At the DFT-PBE level, TaScAl2O7 in Cmmm shows an enthalpy of formation of -2.72 eV per atom.
According to DFT-PBEsol, SnMg2O3 in P-3m1 has a hole effective mass (harmonic mean over directions) of 0.981 m_0.
At the DFT-r2SCAN level, Co2SrGe2O8 in P1 shows a largest single-site spin moment (m_max) of 3.000 Bohr magnetons.
According to DFT-PBEsol, NiVP in F-43m (+1.2% shear strain between [001] and [110]) has an electronic density of states near the Fermi level (within about 0.2 eV) of 0.876 states/eV per atom, an average v_F of 1.806 10⁵ m/s, a spin polarisation near the Fermi level of 57.96 %, a largest single-site spin moment (m_max) of 1.309 Bohr magnetons, a strain energy of 0.249 meV/atom and a shear stress component of 0.533 GPa.
At the HSE06@PBE level, InGaSe2 in R3m (remark: doubtful: the step to a band edge, which was taken from another method's bands, may not hold here) shows a calculated electronic band gap of 0.75 eV.
At the MACE-MPA-0 (machine-learned potential) level, alpha-cobalt in P63/mmc (-2% biaxial strain in the (0001) plane) shows a strain energy of 12.73 meV/atom and an average in-plane stress (tensile positive) of -10.01 GPa.
At the DFT-PBE level, LiPbTiH6 in F-43m (-2% biaxial strain in the (001) plane) (remark: doubtful) shows a spin polarisation near the Fermi level of 56.70 %.
According to DFT-PBEsol, disilicon dinitride oxide in Imm2 has a conduction-band effective mass of 0.50 m_0.
According to PET-MAD-S 1.6 (machine-learned potential), ZnCaSeTe in R3m (at 6 GPa) has a V/N of 22.8 Å³/atom.
According to PET-OMAD-S (machine-learned potential), CdBe5Se6 in P3m1 has a V/N of 18.5 Å³/atom.
At the HSE06@PBE level, Ca4PBiO in I4mm (+1% biaxial strain in the (100) plane) shows a calculated electronic band gap of 1.87 eV.
At the rev-vdW-DF2 level, Cu8O2SeS in F-43m (-3% biaxial strain in the (001) plane) shows a conduction-band effective mass of 0.19 m_0.
According to DFT-PBE, CdZnSSe in Pmm2 (-1.6% uniaxial strain along [001]) has a V/N of 24.6 Å³/atom.
At the MACE-MPA-0 (machine-learned potential) level, LiAl7 in P-6m2 (remark: without LO-TO splitting) shows a highest phonon wavenumber at q = 0 (without LO–TO splitting) of 337 cm^-1.
At the rSCAN level, CdGe2Br6 in P-3m1 (remark: doubtful: it includes the strain energy of another functional's geometry) shows an enthalpy of formation of -0.83 eV per atom.
According to DFT-r2SCAN, Cd3PAs in Cmme has an electronic density of states near the Fermi level (within about 0.2 eV) of 0.120 states/eV per atom.